Simulation summary

We ran optB88-vdW//rev-vdW-DF2 on bond cleavage in NH3* yielding NH2* and H* on the (10-15) facet of Ru after preadsorption of 1.8 C5H4Et per nm² (1.69 nm² surface supercell) (remark: the same calculation in rev-vdW-DF2 missed its lab check on clean surfaces' barriers; any barrier to entering the layer is left out) and found that its ETS relative to the gas-phase reactant is -0.06 eV. We ran optB88-vdW//rev-vdW-DF2 on the surface reaction (CH3)2NNH2(ads) → CH3N(CH2)NH2(ads) + H(ads) on Cp-covered Mo(110) (2.3 Cp nm⁻²) (1.75 nm² surface supercell) (remark: the same calculation in rev-vdW-DF2 missed its lab check on clean surfaces' barriers; any barrier to entering the layer is left out) and found that its ETS relative to the gas-phase reactant is -0.67 eV.